Simulation summary

Q: What does r2SCAN give for FrCrN2 (Fd-3m)?
A: The mean atomic spin moment of chromium including its induced spin density is 1 μB.

Q: What does r2SCAN give for hafnium rhodium phosphide (Hf$_2$Rh$_5$P) (#55)?
A: The closest Rh–P contact distance is 2.46 Å and the closest Hf–Rh contact distance is 2.65 Å.